Calculated properties

Compound, Method, Remark, Jump rate per path over the step edge to the lower terrace at 25 °C [s⁻¹], Jump rate per path over the step edge to the lower terrace at 100 °C [s⁻¹], Jump rate per path over the step edge to the lower terrace at 250 °C [s⁻¹], Jump rate per path over the step edge to the lower terrace at 400 °C [s⁻¹]
isolated Sb adatom at a close-packed step edge of Cu(100), transition-state theory on PBEsol with r²SCAN+rVV10's prefactor, the same calculation in r2SCAN+rVV10 missed its lab check on barriers, 1e-08, 0.00013, 6.0, 2300
a single Pd adatom at a close-packed step of Nb(110), transition-state theory on RPBE with PBEsol's prefactor, the same calculation in r2SCAN+rVV10 missed its lab check on barriers; the slab's magnetism may be an artefact, 0.0023, 2.3, 5700, 430000